{"formula": "CrMnTe2(10-10) surface", "sg": "P-3m1", "case": "d_slab = 7.1 Å", "xc": "DFT-PBE", "magnetic moment per atom [Bohr magnetons per atom]": 1.90}
{"formula": "NiAs-type CrTe(11-20) surface", "sg": "P6_3/mmc", "case": "d_slab = 6.1 Å", "xc": "DFT (r2SCAN)", "magnetic moment per atom [Bohr magnetons per atom]": 2.00}
{"formula": "Fe3Pt6NiAg2", "sg": "C2/m", "xc": "DFT-PBE", "magnetic moment per atom [Bohr magnetons per atom]": 1.05}
{"formula": "LiCrPBr(11-20) surface", "sg": "P3m1", "case": "d_slab = 5.3 Å", "xc": "HSEsol", "magnetic moment per atom [Bohr magnetons per atom]": 0.75}
{"formula": "Ti2FeCoO6", "sg": "R3", "xc": "DFT-PBEsol", "magnetic moment per atom [Bohr magnetons per atom]": 0.70}
{"formula": "MgMnMo2N4", "sg": "P-3m1", "case": "(11-20) surface, 4.3 Å film", "xc": "DFT-PBEsol", "magnetic moment per atom [Bohr magnetons per atom]": 0.19}
{"formula": "NiFe", "case": "(001) thin film, t_film ≈ 8 Å, surface ∥ parent {311}_cubic, outermost Fe → Mn", "xc": "LDA (VWN)", "magnetic moment per atom [Bohr magnetons per atom]": 1.84}
{"formula": "ordered TiMo0.5W0.5Fe4", "sg": "P3m1", "xc": "DFT-PBEsol", "remark": "doubtful", "magnetic moment per atom [Bohr magnetons per atom]": 0.15}